Calculated properties

- tungsten molybdenum oxide (WMo2O8), neutral V(Mo) center in a sheet, 33-atom host supercell, chemical potentials taken from the elemental phases: optPBE-vdW (remark: doubtful: it includes the strain energy of another functional's geometry) defect formation energy 8.07 eV
- Ga4Al2As3Sb3 (P3m1), neutral Ga-on-As antisite (site 3 of 3), 36-atom cell, from the pure elements: PET-OMat-S (machine-learned potential) defect formation energy 2.19 eV
- LaNb2Al4 (I4/mmm), neutral La-on-Nb antisite, 28-atom cell, from the pure elements: LDA (remark: doubtful: it includes the strain energy of another functional's geometry) defect formation energy 0.47 eV
- LiTl2GaF6 (P-3m1), neutral Li interstitial, 30-atom cell, from the pure elements: GGA-PBEsol defect formation energy 0.08 eV
- K3NaP2O6F2 (P-3m1), neutral Na(K) center (20-fold site), 28-atom host supercell, chemical potentials taken from the elemental phases: HSE (remark: doubtful: it includes the strain energy of another functional's geometry) defect formation energy 0.22 eV
- scandium niobium boride (Sc2NbB6) (P6/mmm), neutral V(B) center, 27-atom host supercell, chemical potentials taken from the elemental phases: GGA-PBEsol defect formation energy 3.83 eV
- intermetallic Zr4Zn3Al (P4/mmm), neutral Al(Zn) center (site 1 of 2), 32-atom host supercell, chemical potentials taken from the elemental phases: PET-OMAD-S (machine-learned potential) defect formation energy -0.30 eV
- GeSi2 (I41/amd), neutral Si(Ge) center, Ge-rich case, periodic cell with 30 atoms: PET-OMat-S (machine-learned potential) defect formation energy -0.08 eV
- yttrium scandium tantalum oxide (YScTa2O8) (P2), neutral H(i) center, 24-atom host supercell, chemical potentials taken from the elemental phases: PET-OMat-S (machine-learned potential) defect formation energy 1.08 eV
- CoNi2Cu3Al6 (Cmmm), neutral Al-on-Cu antisite (next to 8 Al, 3 Cu and 3 Ni), 24-atom cell, from the pure elements: LDA (remark: doubtful: it includes the strain energy of another functional's geometry) defect formation energy 0.97 eV
- HfAuAl (F-43m), neutral Au-on-Al antisite, 48-atom cell, from the pure elements: PET-OMat-S (machine-learned potential) defect formation energy 0.61 eV
- lanthanum yttrium antimonide (La5Y3Sb8) (R-3m), neutral La(Y) center, 32-atom host supercell, chemical potentials taken from the elemental phases: BLYP (remark: doubtful: it includes the strain energy of another functional's geometry) defect formation energy -0.01 eV
- K2TeBr4I2 (C2/m), neutral I(Te) center, 36-atom host supercell, chemical potentials taken from the elemental phases: PET-OMat-S+D3(BJ) (machine-learned potential) defect formation energy 2.09 eV
- Pb8STe7 (P-1), neutral Te(Pb) center (site 4 of 4), 32-atom host supercell, chemical potentials taken from the elemental phases: PET-OMat-S (machine-learned potential) defect formation energy 1.60 eV
- intermetallic Sc3Ir2CoSn3 (P-62m), neutral V(Sc) center, 27-atom host supercell, chemical potentials taken from the elemental phases: PET-OMat-S (machine-learned potential) defect formation energy 3.35 eV
- AgCuSbS4 (Imma), neutral Sb-on-Cu antisite, 28-atom cell, from the pure elements: GGA-PBEsol defect formation energy 0.13 eV
- PNO (I212121), neutral P vacancy, 48-atom cell, from the pure elements: vdW-DF (remark: doubtful: it includes the strain energy of another functional's geometry) defect formation energy 7.05 eV
- hafnium zirconium niobium nitride (HfZr4NbN6) (P3m1), neutral V(Zr) center (site 2 of 4), 36-atom host supercell, chemical potentials taken from the elemental phases: HSE (remark: doubtful: it includes the strain energy of another functional's geometry) defect formation energy 2.80 eV
- Zr2Br5Cl (Amm2), neutral Zr(i) center, 32-atom host supercell, chemical potentials taken from the elemental phases: r2SCAN-L (remark: doubtful: it includes the strain energy of another functional's geometry) defect formation energy 1.98 eV
- Sc5TeSe5 (P-1), neutral V(Se) center (site 1 of 3), 33-atom host supercell, chemical potentials taken from the elemental phases: HSE (remark: doubtful: it includes the strain energy of another functional's geometry) defect formation energy 4.55 eV
- calcium palladium gold silicide (Ca2Pd3AuSi4) (P-4m2), neutral C(i) center, 30-atom host supercell, chemical potentials taken from the elemental phases: HSE (remark: doubtful: it includes the strain energy of another functional's geometry) defect formation energy 1.99 eV
- intermetallic HfPd2Ag (P4/mmm), neutral V(Ag) center, 32-atom host supercell, chemical potentials taken from the elemental phases: GGA-PBEsol defect formation energy 1.19 eV
- cadmium mercury telluride (Cd3Hg2Te5) (Cm), neutral Te(Hg) center (site 2 of 2), 30-atom host supercell, chemical potentials taken from the elemental phases: HSE (remark: doubtful: it includes the strain energy of another functional's geometry) defect formation energy 1.93 eV
- hafnium zirconium titanium nitride (Hf3Zr4TiN8) (Cm), neutral N(i) center, 48-atom host supercell, chemical potentials taken from the elemental phases: BEEF-vdW (remark: doubtful: it includes the strain energy of another functional's geometry) defect formation energy 3.02 eV
- PtPdIn (C2/m), neutral Pt vacancy (next to 4 In, 6 Pd and 2 Pt), 36-atom cell, from the pure elements: PET-OMAD-S (machine-learned potential) defect formation energy 0.92 eV
- intermetallic Pd3Ni (P4/mmm), neutral V(Ni) center, Pd-rich case, periodic cell with 32 atoms: PET-OMat-S (machine-learned potential) defect formation energy 0.98 eV
- ZrTiN (C2/m), neutral Zr vacancy, 36-atom cell, from the pure elements: r²SCAN defect formation energy 3.68 eV
- Ba4Ni (Fdd2), neutral H interstitial, 30-atom cell, Ni-rich: r2SCAN+rVV10 (remark: doubtful: it includes the strain energy of another functional's geometry) defect formation energy -0.73 eV
- MgAuIn (P-62m), neutral In vacancy, 27-atom cell, from the pure elements: GGA-PBEsol defect formation energy 1.00 eV
- platinum tin phosphide (Pt5SnP) (P4/mmm), neutral V(Sn) center, 28-atom host supercell, chemical potentials taken from the elemental phases: HSE (remark: doubtful: it includes the strain energy of another functional's geometry) defect formation energy 1.62 eV
- scandium nickel chloride (Sc7NiCl12) (R-3), neutral V(Sc) center (next to 5 Cl and 1 Ni), 40-atom host supercell, chemical potentials taken from the elemental phases: r²SCAN defect formation energy 2.25 eV
- intermetallic PtPd6Au2 (C2/m), neutral V(Au) center, 36-atom host supercell, chemical potentials taken from the elemental phases: r2SCAN+rVV10 defect formation energy 1.53 eV